PBE0-D3(BJ)//ωB97X-D3(BJ) predicts that the gas-phase ion-pair formation e⁻ + GaH2(OEt) → GaH(OEt)⁺ + H⁻ + e⁻ (remark: not checked against measurements) has a minimum energy thermochemically required for the reaction at 0 K of 9.56 eV.
PBE0-D3(BJ)//ωB97X-D3(BJ) gives the gas-phase ion-pair formation e⁻ + BMe2(NH3) → BMe(NH3)⁺ + CH3⁻ + e⁻ (remark: not checked against measurements) a minimum energy thermochemically required for the reaction at 0 K of 9.56 eV.
PBE0-D3(BJ)//ωB97X-D3(BJ) gives the gas-phase dissociative electron attachment e⁻ + GaPhCl2 → GaCl2⁻ + Ph (remark: not checked against measurements) a minimum energy thermochemically required for the reaction at 0 K of 0.57 eV.
PBE0-D3(BJ)//ωB97X-D3(BJ) gives the electron-induced dipolar dissociation of gaseous AsOF2 into O⁻ and AsF2⁺ (remark: not checked against measurements) a minimum energy thermochemically required for the reaction at 0 K of 11.15 eV.
PBE0-D3(BJ)//ωB97X-D3(BJ) predicts that the gas-phase ion-pair formation e⁻ + nPrSH → CH2CH2SH⁺ (rearranged) + CH3⁻ + e⁻ (parent molecule: 1-propanethiol) (remark: not checked against measurements) has a minimum energy thermochemically required for the reaction at 0 K of 10.42 eV.
CCSD(T)//ωB97X-D3(BJ) predicts that the gas-phase ion-pair formation e⁻ + TeH(tBu) → Te(tBu)⁺ + H⁻ + e⁻ (remark: not checked against measurements) has a minimum energy thermochemically required for the reaction at 0 K of 9.98 eV.
B2GP-PLYP-D3(BJ)//ωB97X-D3(BJ) gives the electron-induced dipolar dissociation of gaseous CoF2(NH2) into F⁻ and CoF(NH2)⁺ (remark: not checked against measurements; a ground state's spin is unsure) a minimum energy thermochemically required for the reaction at 0 K of 9.18 eV.
r2SCAN-D4//ωB97X-D3(BJ) gives dissociative electron attachment to gas-phase TiHCl yielding TiCl⁻ + H (remark: not checked against measurements) a minimum energy thermochemically required for the reaction at 0 K of 1.80 eV.